Crystal, Case, Functional, Remark, Result
wurtzite Ga0.75Sc0.25N with B on 12.5% of the cation sites, "stress-free, one quasi-random Ga30Sc12B6N48 cell, uniform polarization reversal through the layered hexagonal structure", r2SCAN+rVV10, -, "spontaneous polarisation along c, taken as half the switched charge 122.3 μC/cm2; mean distance moved by the anions relative to the cations 1.144 Å; Z* of an anion averaged over its travel -3.03 e"
boron-doped wurtzite AlN (16.7% of cation sites), "-3% biaxially strained (0001) film, disorder represented by a single Al40B8N48 SQS, concerted polarization flip through the flat-layered hexagonal structure", DFT (PBEsol), -, "spontaneous polarisation along c, taken as half the switched charge 156.9 μC/cm2"
polar o-HfO2 with 6.25% of the cations replaced by Y and 1.56% of the O sites left vacant as compensation, "fully relaxed, one Hf30Y2O63 SQS, uniform switching through the tetragonal P4_2/nmc structure", DFT (LDA), the tetragonal structure is distorted, "spontaneous polarisation along c, taken as half the switched charge 51.7 μC/cm2"
yttrium-doped wurtzite GaN (33.3% of cation sites), "0 GPa, one Ga32Y16N48 quasirandom supercell, spatially uniform +P to −P switching through P6_3/mmc", DFT (r2SCAN), -, "spontaneous polarisation along c, taken as half the switched charge 105.9 μC/cm2"
gallium-doped wurtzite AlN (16.7% of cation sites), "0 GPa, one Al40Ga8N48 quasirandom supercell, spatially uniform +P to −P switching through P6_3/mmc", DFT (PBEsol), -, "spontaneous polarisation along c, taken as half the switched charge 134.5 μC/cm2"
yttrium-doped wurtzite GaN (16.7% of cation sites), "0% biaxially strained (0001) film, disorder represented by a single Ga40Y8N48 SQS, concerted polarization flip through the flat-layered hexagonal structure", r2SCAN+rVV10, -, "spontaneous polarisation along c, taken as half the switched charge 120.7 μC/cm2; mean distance moved by the anions relative to the cations 1.236 Å; Z* of an anion averaged over its travel -2.99 e"
scandium-doped wurtzite AlN (50% of cation sites), "+2% biaxially strained (0001) film, disorder represented by a single Al24Sc24N48 SQS, concerted polarization flip through the flat-layered hexagonal structure", DFT (r2SCAN), -, "spontaneous polarisation along c, taken as half the switched charge 60.6 μC/cm2"
"wurtzite AlN doped with Sc (16.7% of all cation sites), with the dopants filling adjacent c-planes in sequence", "unstressed, Al40Sc8N48 simulation cell, collective (uniform) polarization switching through a layered hexagonal intermediate structure", r2SCAN+rVV10, -, "spontaneous polarisation along c, taken as half the switched charge 127.1 μC/cm2; mean distance moved by the anions relative to the cations 1.185 Å; Z* of an anion averaged over its travel -2.94 e"
"w-GaN:Sc with Sc at 25% of cation sites, located in every other (0001) cation plane", "unstressed, Ga36Sc12N48 simulation cell, collective (uniform) polarization switching through a layered hexagonal intermediate structure", DFT (r2SCAN), -, "spontaneous polarisation along c, taken as half the switched charge 121.8 μC/cm2"
magnesium-doped wurtzite ZnO (66.7% of cation sites), "+2% biaxially strained (0001) film, disorder represented by a single Mg32Zn16O48 SQS, concerted polarization flip through the flat-layered hexagonal structure", DFT (LDA), -, "spontaneous polarisation along c, taken as half the switched charge 67.5 μC/cm2"
wurtzite Al0.75Sc0.25N with Zn on 8.33% of the cation sites and O on 8.33% of the anion sites, "stress-free, one quasi-random Al32Sc12Zn4N44O4 cell, uniform polarization reversal through the layered hexagonal structure", r2SCAN+rVV10, -, "spontaneous polarisation along c, taken as half the switched charge 113.3 μC/cm2; mean distance moved by the anions relative to the cations 1.102 Å; Z* of an anion averaged over its travel -2.90 e"
"defective WZ Al0.83Sc0.17N ([V_cation] = 2.08% of cation sites, [V_N] = 2.08% of N sites, mutually compensating)", "0 GPa, one Al39Sc8N47 quasirandom supercell, spatially uniform +P to −P switching through P6_3/mmc", r2SCAN+rVV10, -, "spontaneous polarisation along c, taken as half the switched charge 115.1 μC/cm2; mean distance moved by the anions relative to the cations 1.076 Å; Z* of an anion averaged over its travel -2.99 e"
magnesium-doped wurtzite ZnO (33.3% of cation sites), "+3% biaxially strained (0001) film, disorder represented by a single Zn32Mg16O48 SQS, concerted polarization flip through the flat-layered hexagonal structure", DFT (r2SCAN), -, "spontaneous polarisation along c, taken as half the switched charge 67.9 μC/cm2"
gadolinium-doped wurtzite AlN (16.7% of cation sites), "-3% biaxially strained (0001) film, disorder represented by a single Al40Gd8N48 SQS, concerted polarization flip through the flat-layered hexagonal structure", DFT (r2SCAN), -, "spontaneous polarisation along c, taken as half the switched charge 136.0 μC/cm2"
GaN in the B4 (wurtzite) structure, "(0001) film strained biaxially by -2%, single-domain switching through the nonpolar layered hexagonal structure", DFT (LDA), -, "spontaneous polarisation along c, taken as half the switched charge 145.2 μC/cm2"
cation-deficient wurtzite Ga0.75Sc0.25N with 4.17% of cation sites vacant to compensate O on 12.5% of anion sites, "0 GPa, one Ga34Sc12N42O6 quasirandom supercell, spatially uniform +P to −P switching through P6_3/mmc", r2SCAN+rVV10, -, "spontaneous polarisation along c, taken as half the switched charge 109.6 μC/cm2; mean distance moved by the anions relative to the cations 1.147 Å; Z* of an anion averaged over its travel -2.87 e"
wurtzite AlN with Zn on 8.33% of the cation sites and O on 8.33% of the anion sites, "stress-free, one quasi-random Al44Zn4N44O4 cell, uniform polarization reversal through the layered hexagonal structure", DFT (LDA), -, "spontaneous polarisation along c, taken as half the switched charge 132.4 μC/cm2"
magnesium-doped wurtzite ZnO (50% of cation sites), "+2% biaxially strained (0001) film, disorder represented by a single Zn24Mg24O48 SQS, concerted polarization flip through the flat-layered hexagonal structure", DFT (r2SCAN), -, "spontaneous polarisation along c, taken as half the switched charge 70.8 μC/cm2"
cation-deficient wurtzite GaN with 2.08% of cation sites vacant to compensate O on 6.25% of anion sites, "unstressed, Ga47N45O3 simulation cell, collective (uniform) polarization switching through a layered hexagonal intermediate structure", DFT (r2SCAN), -, "spontaneous polarisation along c, taken as half the switched charge 129.3 μC/cm2"
yttrium-doped wurtzite Al0.67Sc0.33N (8.33% of cation sites), "-1% biaxially strained (0001) film, disorder represented by a single Al28Sc16Y4N48 SQS, concerted polarization flip through the flat-layered hexagonal structure", DFT (PBEsol), -, "spontaneous polarisation along c, taken as half the switched charge 106.4 μC/cm2"
wurtzite AlN with Sc on 27.1% of the cation sites, "(0001) film at -1% biaxial strain, one quasi-random Al35Sc13N48 cell, uniform polarization reversal through the layered hexagonal structure", DFT (LDA), -, "spontaneous polarisation along c, taken as half the switched charge 122.4 μC/cm2"
"w-AlN with 25% Sc on the cation sublattice, ordered as complete columns parallel to c", "unstressed, Al36Sc12N48 simulation cell, collective (uniform) polarization switching through a layered hexagonal intermediate structure", DFT (LDA), -, "spontaneous polarisation along c, taken as half the switched charge 116.5 μC/cm2"
gadolinium-doped wurtzite GaN (16.7% of cation sites), "-1% biaxially strained (0001) film, disorder represented by a single Ga40Gd8N48 SQS, concerted polarization flip through the flat-layered hexagonal structure", DFT (PBEsol), -, "spontaneous polarisation along c, taken as half the switched charge 125.2 μC/cm2"
gadolinium-doped wurtzite Ga0.75Sc0.25N (8.33% of cation sites), "0 GPa, one Ga32Sc12Gd4N48 quasirandom supercell, spatially uniform +P to −P switching through P6_3/mmc", DFT (PBEsol), -, "spontaneous polarisation along c, taken as half the switched charge 113.4 μC/cm2"
boron-doped wurtzite Al0.75Sc0.25N (8.33% of cation sites), "+1% biaxially strained (0001) film, disorder represented by a single Al32Sc12B4N48 SQS, concerted polarization flip through the flat-layered hexagonal structure", DFT (PBEsol), -, "spontaneous polarisation along c, taken as half the switched charge 114.5 μC/cm2"
gadolinium-doped wurtzite GaN (25% of cation sites), "0 GPa, one Ga36Gd12N48 quasirandom supercell, spatially uniform +P to −P switching through P6_3/mmc", r2SCAN+rVV10, -, "spontaneous polarisation along c, taken as half the switched charge 113.8 μC/cm2; mean distance moved by the anions relative to the cations 1.221 Å; Z* of an anion averaged over its travel -2.99 e"
wurtzite Al0.67Sc0.33N with B on 8.33% of the cation sites, "(0001) film at 0% biaxial strain, one quasi-random Al28Sc16B4N48 cell, uniform polarization reversal through the layered hexagonal structure", DFT (PBEsol), -, "spontaneous polarisation along c, taken as half the switched charge 95.5 μC/cm2"
wurtzite Al0.83Sc0.17N with Ga on 33.3% of the cation sites, "stress-free, one quasi-random Al24Ga16Sc8N48 cell, uniform polarization reversal through the layered hexagonal structure", r2SCAN+rVV10, -, "spontaneous polarisation along c, taken as half the switched charge 125.8 μC/cm2; mean distance moved by the anions relative to the cations 1.187 Å; Z* of an anion averaged over its travel -2.98 e"
boron-doped wurtzite AlN (8.33% of cation sites), "-1% biaxially strained (0001) film, disorder represented by a single Al44B4N48 SQS, concerted polarization flip through the flat-layered hexagonal structure", r2SCAN+rVV10, -, "spontaneous polarisation along c, taken as half the switched charge 143.5 μC/cm2; mean distance moved by the anions relative to the cations 1.193 Å; Z* of an anion averaged over its travel -2.95 e"
scandium-doped wurtzite GaN (29.2% of cation sites), "0 GPa, one Ga34Sc14N48 quasirandom supercell, spatially uniform +P to −P switching through P6_3/mmc", r2SCAN+rVV10, -, "spontaneous polarisation along c, taken as half the switched charge 119.3 μC/cm2; mean distance moved by the anions relative to the cations 1.200 Å; Z* of an anion averaged over its travel -3.01 e"
aluminum-doped wurtzite Ga0.75Sc0.25N (50% of cation sites), "0 GPa, one Al24Sc12Ga12N48 quasirandom supercell, spatially uniform +P to −P switching through P6_3/mmc", r2SCAN+rVV10, -, "spontaneous polarisation along c, taken as half the switched charge 118.9 μC/cm2; mean distance moved by the anions relative to the cations 1.133 Å; Z* of an anion averaged over its travel -3.01 e"
wurtzite Al0.67Sc0.33N with Ga on 8.33% of the cation sites, "(0001) film at 0% biaxial strain, one quasi-random Al28Sc16Ga4N48 cell, uniform polarization reversal through the layered hexagonal structure", DFT (r2SCAN), -, "spontaneous polarisation along c, taken as half the switched charge 112.2 μC/cm2"